Crystal; System; Functional; Remark; Result
single Ta_Si defect 1.9 Å beneath the Si-terminated TaSi2(10-12) surface; -; rev-vdW-DF2; this method missed its lab check on pure metals; "energy to replace one silicon atom with tantalum using the elemental solids as reservoirs 1.72 eV; ΔE_seg (this site minus the equivalent site at 4.2 Å depth) -0.09 eV"
otherwise H-terminated Si(001)-2×1; band of the Ge-H stretch of GeH bonded to three Si (one mode per cell) at the reacting site before the step I* + H* → HI(g) (at facing atoms of two dimer rows (Si-I and Ge-H)), simulation cell of 2.4 nm²; r2SCAN+rVV10; "not checked against measurements; this method's intensities are noisy on Si and Ge, and weak ones by twofold or more"; infrared band strength per cell for out-of-plane polarisation 20 km/mol
hydroxylated monoclinic ZrO2(001), with 7.5 bridging OH per nm²; reaction O-H* + HfCp(NMe2)3 → O-Hf(C5H5)(NMe2)2* + HNMe2 (first ligand exchange), 1.07 nm² cell; r2SCAN+rVV10; -; post-step minus pre-step surface dipole moment per cell (outward positive, any released gas excluded) 0.13 e Å
P in place of one Al atom in the top plane of the Al-terminated γ-TiAl(110) surface; indices of the four-atom cell; r2SCAN+rVV10 on rescaled rev-vdW-DF2 geometries; "the same calculation in rev-vdW-DF2 missed its lab check on pure metals; the slab may have a lower magnetic state"; "E_subst for P replacing Al, with μ(P) = E(PH3, gas) − (3/2)E(H2, gas) and μ(Al) = E(solid Al) per atom -1.47 eV; ΔE_seg (this site minus the equivalent site at 5.5 Å depth) -0.83 eV"